DFT results

Compound	Symmetry	Functional	Remark	Excess enthalpy over a mechanical mixture of P2/m Cs4Au2HCl and P2/m Rb4Au2HCl [meV atom⁻¹]
CsRb3Au2HCl	No. 6	MS2	doubtful: it includes the strain energy of another functional's geometry	1.322